crystal; system; theory; remark; Gibbs energy rise at 25 °C (between the two points that set ωB97M-V's barrier) [kJ/mol]
Ge–O bond cleavage in Ge(OH)F2-OGe(OH)3 (a cluster model of GeO2) by HCl in aqueous solution; 3 more waters included explicitly, 1 mol dm⁻³ etchant with its components already associated, proceeds associatively; B3LYP-D4/C-PCM; this method missed its lab check; 33.8
the aqueous oxidation of the Si-Si bond of SiH2(OH)-SiH(SiH3)2 (a cluster model of silicon) by H2O2; 3 further explicit waters, etchant at 1 mol/L, multistep oxidation; B3LYP-D4/C-PCM; this method missed its lab check; 81.0
aqueous cleavage of the Si-Si bond of Si(OH)-Si across the dimer of a nine-atom cage cut from Si(100) and capped with H (a cluster model of silicon) by HF; 3 additional explicit H₂O, etchant at 1 mol L⁻¹, associative reaction path; B3LYP-D4/C-PCM; this method missed its lab check; 72.5
wet-etch reaction in which OH⁻(aq) breaks the Si-Si bond of silicon native oxide modeled as a SiH(OSiH3)(SiH3)-SiH3 cluster; 3 additional explicit H₂O, etchant at 1 mol L⁻¹, associative reaction path; B3LYP-D4/C-PCM; "this method missed its lab check; rough, as its top isn't a saddle"; 32.8